Calculated properties

Q: What does DFT-r2SCAN give for interstitial C near the interface of SiO₂ on the polar faces of 4H-SiC (0.9 Å into the amorphous SiO2 from interface 1, the Si face, (0001), of 4H-SiC against SiO2, bonded to 1 C + 1 O + 1 Si at charge +2, bonded to 1 C + 2 Si at charge -2) (remark: one site in one model; the defect moves or rebonds away from this site; the same calculation in HSE06 missed its lab check)?
A: The effective correlation energy U_eff at charge state +1 is 0.82 eV, the effective correlation energy U_eff at charge state 0 is 0.71 eV and the effective correlation energy U_eff at charge state -1 is 0.82 eV.

Q: What does HISS give for O-vacancy defect near the interface between Al₂O₃ and Al₀.₂₅Ga₀.₇₅N(0001) (a-Al₂O₃/Al₀.₂₅Ga₀.₇₅N(0001) Ga-face, interface 1, 3.0 Å into the a-Al₂O₃, site bonded to 4 Al) (remark: one site in one model; a lower structure may be missing; the same calculation in HSE06 missed its lab check)?
A: The effective correlation energy U_eff at charge state +1 is 0.22 eV.